Computed values

CsCoF4 [P4/mmm]; r²SCAN+U; density 4.49 g/cc; formation energy ΔE<sub>cp</sub> relative to the most competing phases -32 meV atom⁻¹
tetragonal Na<sub>2</sub>ZnSnS<sub>4</sub>; HSE06; atomic volume 25 Å³ per atom
HfZrTi<sub>4</sub> [P6/mmm]; r²SCAN; density 6.68 g/cc; formation energy ΔE<sub>cp</sub> relative to the most competing phases 35 meV atom⁻¹; atomization energy per atom 5.11 eV per atom; D(E<sub>F</sub>) 0.65 per eV per atom
Co2(PO4)F [C2/m]; r²SCAN+U; formation energy per atom -2.1 eV per atom
TaRuAs [F-43m]; GGA-PBE; density 11.14 g/cc; formation energy ΔE<sub>cp</sub> relative to the most competing phases -27 meV atom⁻¹; atomization energy per atom 6.37 eV per atom
Cs1 Ga1 S6 Si2 [P1]; GGA-PBE; computed minimum vertical gap between the valence and conduction bands 3.36 eV
NaPtAs [P63/mcm]; r²SCAN; density 7.50 g/cc; atomization energy per atom 3.76 eV per atom; D(E<sub>F</sub>) 0.34 per eV per atom
KTaS<sub>3</sub> [P6<sub>3</sub>mc]; r²SCAN+rVV10; net magnetization 0.0 μ_B/atom
RbCuCoS<sub>2</sub> [I-4m2]; r²SCAN; density 4.39 g/cc; formation energy ΔE<sub>cp</sub> relative to the most competing phases -4 meV atom⁻¹; atomization energy per atom 3.81 eV per atom
SnTaS<sub>2</sub> [P6<sub>3</sub>/mmc]; GGA-PBE; net magnetization 0.0 μ_B/atom
CsBaF<sub>3</sub> [R3c]; r²SCAN+rVV10; net magnetization 0.0 μ_B/atom
GdCuPb [P6<sub>3</sub>mc]; r²SCAN; atomic volume 23 Å³ per atom